{"compound": "gas-phase reaction Hf(CH3O)3Cp + SiH3NHSiH3 → Hf(N(SiH3)2)(CH3O)2Cp + CH3OH", "system": "second reactant: a molecular model of an imide bridge; surface modeled: silicon nitride", "method": "PBE0-D3(BJ)//ωB97X-D3(BJ)", "remark": "not checked against measurements; the saddle lies below the separated products", "activation enthalpy at 298 K (from separated reactants, singlet path) [kJ/mol]": 15.8}
{"compound": "Ru(dmbd)(CO)3 adsorbed on Ru(10-15)", "system": "dmbd: 2,3-dimethylbutadiene", "method": "rev-vdW-DF2", "remark": "this method missed its lab check", "adsorption energy (negative if bound) [eV]": -4.11, "formation energy (against Ru(s), CH4(g), H2O(g) and H2(g)) [eV]": 7.10}